## free-standing (100) slab of polar orthorhombic (Pca21) Hf0.5Zr0.5O2 with 6 cation layers, spontaneous polarization along c, Hf and Zr on alternating atomic planes, substitutional NH on O sites at 2 per 26 Å² of each surface
HSE06 on r2SCAN+rVV10 geometries results
remark: not checked against measurements; the bare film is only metastable
total-energy change per substitution of NH for O on the bare film, with uptake of NH3 and release of H2O (negative when energetically favoured): 1.021 eV

## antipolar o-ZrO2 (100) film (Pbca, freestanding, 6 cation layers thick), planes indexed using lattice constants 10.1, 5.3, 5.1 Å, after adsorption of 1 HCl on each face of the 27 Å² cell
one-shot HSE06 on r2SCAN+rVV10 orbitals and geometries results
remark: not checked against measurements; the bare film is only metastable
mean HCl uptake energy per molecule, relative to the adsorbate-free film (negative if downhill): -1.843 eV

## a free-standing (010) film of 6 cation layers cut from polar orthorhombic (Pca21) HfO2, polar axis c, with 1 HCl taken up on each face per 26 Å² cell
one-shot HSE06 on r2SCAN+rVV10 orbitals and geometries results
remark: not checked against measurements; the bare film is only metastable
mean HCl uptake energy per molecule, relative to the adsorbate-free film (negative if downhill): -1.926 eV